Simulation summary

| crystal | functional | remark | result |
|---|---|---|---|
| tetragonal Pt2Si(101) on monoclinic ZnWO4(010) | r2SCAN+rVV10 with HSE06 band edges | this method failed a lab check: a barrier's change between two metals on one substrate | Schottky barrier height for electrons 0.847 eV; Schottky barrier height for holes 3.50 eV |
| tetragonal AgYTe2(001)/trigonal SiO2(01-11) interface | r2SCAN+rVV10 | - | shortest interatomic distance across the interface 2.10 Å |
| TiSi2/CdZnTe2(110) contact | DFT (r2SCAN) | - | interfacial energy 1.24 J/m^2 |
| 2D heterostructure InOBr/antimonene | r2SCAN+rVV10 | - | binding energy per unit area 9.97 meV Å⁻²; d_interlayer 3.64 Å; interface dipole barrier 0.0588 eV |
| Fm-3m NbN(100) on I4/mmm Ba3In2O6(001) | r2SCAN+rVV10 | this method failed a lab check: work of separation | W_sep 1.45 J/m^2 |
| In0.875Ga0.125As0.8125P0.1875/In0.75Ga0.25As0.3125P0.6875 on InP(001) | HSE06 + spin-orbit coupling | - | CBO (In0.75Ga0.25As0.3125P0.6875 − In0.875Ga0.125As0.8125P0.1875) 0.275 eV; VBO (In0.875Ga0.125As0.8125P0.1875 − In0.75Ga0.25As0.3125P0.6875) 0.265 eV; calculated band gap of In0.875Ga0.125As0.8125P0.1875 0.551 eV; calculated band gap of In0.75Ga0.25As0.3125P0.6875 1.09 eV |
| triclinic Ca2V2O7(001)/cubic GaAs(110) interface | r2SCAN+rVV10 | - | W_sep 0.428 J/m^2; shortest interatomic distance across the interface 1.96 Å; potential step due to the interface dipole -0.884 eV |
| cubic Al(111)/orthorhombic ZnAs(001) interface | r2SCAN+rVV10 | this method failed a lab check: work of separation | W_sep 1.02 J/m^2 |
| orthorhombic YSi(111) on orthorhombic Bi2TeO5(100), coincidence cell 2 | r2SCAN+rVV10 with HSE06 band edges | this method failed a lab check: a barrier's change between two metals on one substrate | Schottky barrier height for electrons 0.295 eV; Schottky barrier height for holes 2.79 eV |
| rhombohedral ZnSnF6(01-12)/rhombohedral Sr3P2O8(01-12) heterojunction | r2SCAN+rVV10 with HSE06 band edges | - | VBO (ZnSnF6 − Sr3P2O8) -3.11 eV; CBO (ZnSnF6 − Sr3P2O8) -4.32 eV |
| CdTe/Zn0.125Mg0.875Te on Zn0.0625Mg0.9375Te(001) | HSE06 + spin-orbit coupling | - | CBO (Zn0.125Mg0.875Te − CdTe) 0.912 eV; VBO (CdTe − Zn0.125Mg0.875Te) 0.647 eV; calculated band gap of CdTe 1.25 eV; calculated band gap of Zn0.125Mg0.875Te 2.81 eV |
| monoclinic MoO2(100)/rhombohedral PdCoO2(0001) interface | r2SCAN+rVV10 | - | W_sep 2.96 J/m^2; shortest interatomic distance across the interface 1.98 Å; work function of MoO2 minus that of PdCoO2 -0.188 eV |